When the reaction Si-C + HCl → Si-Cl + H-C of one molecule with one Si-C bond in non-crystalline SiOCN with 11 atom % H (represented by Si40O40N18C10H14) (one bond selected for low E_TS, r = 1.98 Å, θ(Si–C–X) = 101°/102°/140°, nearest neighbors of attacked Si: 3 O and 1 C, of leaving C: 2 H and 2 Si) is calculated with rev-vdW-DF2 on r²SCAN+rVV10 geometries (remark: not checked against measurements; the glass is a bond-switching model; includes a lasting rearrangement of the glass), the initial-state energy (molecule next to the bond) referenced to the free gas and the bare glass is 0.26 eV. We ran rev-vdW-DF2 on r²SCAN+rVV10 geometries on the reaction Ge-Se + NH3 → Ge-NH2 + H-Se of one molecule with one Ge-Se bond in amorphous GeSe (at one 2.4 Å bond picked as typical, with the attacked Ge bonded to 2 Se and 2 Ge, and the leaving Se to 2 Ge at an angle of 96° to the bond) (remark: not checked against measurements; a learned potential made the glass; other bonds change too) and found that its initial-state energy (molecule next to the bond) referenced to the free gas and the bare glass is -0.21 eV. When the reaction S-S + NH3 → S-NH2 + H-S of one molecule with one S-S bond in amorphous GeS2 (at one 2.05 Å bond picked for a low transition state and for a low product, with the attacked S bonded to 1 S and 1 Ge, and the leaving S to 1 S and 1 Ge at an angle of 104° to the bond) is calculated with r²SCAN+rVV10 (remark: not checked against measurements; a learned potential made the glass; other bonds change too), the initial-state energy (molecule next to the bond) referenced to the free gas and the bare glass is -1.58 eV. When the reaction Si-C + HBr → Si-Br + H-C of one molecule with one Si-C bond in organosilicate glass (SiCOH) with 25% of its bridges as Si-CH2-Si (Si32C16O48H32 model) (one typical bond, r = 1.85 Å, θ(Si–C–X) = 109°/109°/110°, nearest neighbors of attacked Si: 2 O and 2 C, of leaving C: 2 H and 2 Si) is calculated with rev-vdW-DF2 on r²SCAN+rVV10 geometries (remark: not checked against measurements; the glass is a bond-switching model), the initial-state energy (molecule next to the bond) referenced to the free gas and the bare glass is 0.27 eV.